## Ti2RhIn in P4/mmm
r²SCAN results
plasma frequency: 3.14 eV
root-mean-square Fermi velocity: 2.51 ×10⁵ m/s
ρ0 × λ: 13.9 ×10⁻¹⁶ Ω m²
minimum unscreened plasma frequency: 2.58 eV
ωp,max: 3.39 eV
ρλ product along the best axis: 11.6 ×10⁻¹⁶ Ω m²

## NdCo2As2 in I4/mmm, tetragonal
r²SCAN results
V/N: 16.5 Å³ per atom

## Ag3AuSeS in I213
r²SCAN results
elastic constant C11: 72.2 GPa
elastic constant C12: 53.6 GPa
elastic constant C44: 16.3 GPa

## Zr2Ni2Cu in Immm, orthorhombic
r²SCAN results
hyperbolic spectral bandwidth Δ(ħω): 0.00 eV
⟨ε2^inter⟩ (800–2500 nm): 41

## LaSc3Se6 in P2_1/m, monoclinic
r²SCAN results
V/N: 24.3 Å³ per atom

## Ag7Zn2Al3 in P2/m, monoclinic
r²SCAN results
Ag–Ag nearest-neighbor distance: 2.61 Å
nearest-neighbour bond length d(Ag–Zn): 2.66 Å
nearest-neighbour bond length d(Ag–Al): 2.77 Å

## Y5AsS4 in Immm, orthorhombic
r²SCAN results
Re(ε) at 633 nm: -4.1
imaginary dielectric function ε2(633 nm): 1.4

## Tl4SrMn3F12 in Im-3m, cubic
r2SCAN+U results
electron density-of-states effective mass: 0.55 m₀
NC (300 K): 1e+19 cm^-3
energy separation to the next conduction band of the same spin: 0.14 eV
effective hole mass: 5.0 m₀
density of states effective mass of holes: 11 m₀
valence band effective density of states Nv at 300 K: 8.9e+20 cm^-3